First-principles data

slab model of the orthorhombic Pca21 HfO2 (110) surface (free-standing, 8 cation layers), polar c axis, 1 O replaced with F (2 F per O) on each face of a 36 Å² surface cell
functional: PBEsol on r2SCAN+rVV10 geometries
remark: not checked against measurements
surface formation energy (mean of both faces, relative to the crystal and free HF and H2O at 0 K): 0.38 J/m2
total energy referenced to the monoclinic (P21/c) bulk crystal and isolated HF and H2O at T = 0 K: 168.9 meV per cation
parent bulk phase energy with the monoclinic (P21/c) bulk set to zero: 60.0 meV per cation
formation energy of the F-substituted slab from the clean slab and HF with loss of H2O, per O replaced by 2 F (negative if favourable): -2.959 eV
abs. face-to-face vacuum-level offset: 0.01 eV

slab model of the orthorhombic Pca21 ZrO2 (010) surface (free-standing, 8 cation layers), polar c axis, 2 O replaced with F (2 F per O) on each face of a 27 Å² surface cell
functional: LDA on r2SCAN+rVV10 geometries
remark: not checked against measurements
surface formation energy (mean of both faces, relative to the crystal and free HF and H2O at 0 K): -1.14 J/m2
total energy referenced to the monoclinic (P21/c) bulk crystal and isolated HF and H2O at T = 0 K: -197.6 meV per cation
parent bulk phase energy with the monoclinic (P21/c) bulk set to zero: 40.1 meV per cation
formation energy of the F-substituted slab from the clean slab and HF with loss of H2O, per O replaced by 2 F (negative if favourable): -2.564 eV
abs. face-to-face vacuum-level offset: 0.00 eV

a free-standing (100) film of 6 cation layers cut from monoclinic (P21/c) Hf0.5Zr0.5O2, Hf and Zr in alternate planes, bare
functional: r2SCAN on r2SCAN+rVV10 geometries
remark: not checked against measurements
surface formation energy (mean of both faces): 1.84 J/m2
energy measured from that of the bulk P21/c monoclinic structure: 524.0 meV per cation
abs. face-to-face vacuum-level offset: 0.00 eV